First-principles data

tetragonal Al<sub>3</sub>B<sub>2</sub>Sb<sub>5</sub> (I-4m2, #119)
functional: r2SCAN meta-GGA
calculated energy band gap: 0.40 eV

2H-gallium monoarsenide, (11-20) in-plane biaxial strain of +1.5%
functional: HSE06 hybrid DFT
calculated energy band gap: 1.02 eV
experimental value: unstrained GaAs (sphalerite, F-43m): band gap 1.43 eV (at Γ)

monoclinic Ca<sub>4</sub>In<sub>4</sub>AsP<sub>3</sub> (Pm, #6)
functional: HSE06 hybrid DFT
calculated energy band gap: 0.00 eV

monoclinic NaInCr<sub>2</sub>O<sub>8</sub> (C2/m, #12)
functional: B3PW91
calculated energy band gap: 4.11 eV

rhombohedral PdAlSn (R3m, #160)
functional: MS-PBEl
calculated energy band gap: 0.00 eV

rhombohedral NiHf (R-3m, #166)
functional: WC
calculated energy band gap: 0.00 eV

monoclinic Al<sub>2</sub>GaS<sub>3</sub> (C2/m, #12)
functional: rev-vdW-DF2
calculated energy band gap: 1.72 eV

orthorhombic IrNi<sub>3</sub>Cu<sub>4</sub> (Cmm2, #35)
functional: HSE06 hybrid DFT
calculated energy band gap: 0.00 eV

ScGeSbSe4 (R3m), +0.8% biaxial strain in the (0001) plane
functional: rev-vdW-DF2
calculated energy band gap: 0.15 eV

In6AlP7 (R3m)
functional: evGW@r2SCAN
calculated energy band gap: 1.67 eV

monoclinic SnSbSe<sub>2</sub> (P2<sub>1</sub>/m, #11), -1.5% biaxial strain parallel to (001), zero out-of-plane strain
functional: DFT (PBEsol)
calculated energy band gap: 0.00 eV

hexagonal Y<sub>3</sub>NiLiCuAl<sub>3</sub> (P-62c, #190), (0001) in-plane biaxial strain of +2.4%
functional: r2SCAN meta-GGA
calculated energy band gap: 0.00 eV

wurtzite InSb (P63mc), +1.2% uniaxial strain along [0001]
functional: HSE12s
calculated energy band gap: 0.31 eV
experimental value: unstrained InSb (sphalerite, F-43m): band gap 0.18 eV (at Γ)

KLaHf2O6 (Amm2), at 2.5 GPa
functional: HSE06@PBE
calculated energy band gap: 5.43 eV

tetragonal MgAl<sub>2</sub>GeN<sub>4</sub> (I-42m, #121)
functional: r2SCAN meta-GGA
calculated energy band gap: 3.96 eV

monoclinic HgZn<sub>4</sub>SeTe<sub>4</sub> (Cm, #8)
functional: CAM-B3LYP
calculated energy band gap: 4.07 eV